{"formula": "TlAlPAs", "sg": "Cc", "xc": "SOGGA11-X", "volume per atom [Å³/atom]": 25}
{"formula": "Li2YSbTe2Se2", "sg": "P2/m", "xc": "PET-OMAD-S (machine-learned potential)", "remark": "doubtful: the cell and its end members may not have kept one structure", "enthalpy of mixing ΔH_mix from the P2/m end members Li2YSbTe4 and Li2YSbSe4 [meV/atom]": 42.72}
{"formula": "NbFe4", "sg": "I4/mmm", "xc": "r²SCAN", "remark": "without LO-TO splitting", "ω_max(Γ) [1/cm]": 279}
{"formula": "Ta5Si", "sg": "Cmmm", "xc": "r²SCAN", "D(E) averaged from about 0.2 eV below to about 0.2 eV above EF [states/eV per atom]": 0.620, "orientationally averaged unscreened plasma frequency [eV]": 3.757, "⟨ρλ⟩ (orientational average) [10⁻¹⁶ Ω m²]": 15.61}
{"formula": "RbNaPtF6 (rubidium sodium platinum fluoride)", "sg": "P312", "xc": "GGA-PBEsol", "volume per atom [Å³/atom]": 18}
{"formula": "Fe2AlGe", "sg": "P4/mmm", "xc": "GGA-PBEsol", "softest optical mode frequency at q = 0 (negative if unstable) [1/cm]": 150.3}
{"formula": "GaAl2AsP2", "sg": "Cm", "xc": "r²SCAN", "calculated smallest direct gap [eV]": 2.028}
{"formula": "MgTl2SiS4", "sg": "I-42m", "xc": "SCAN+rVV10", "volume per atom [Å³/atom]": 24}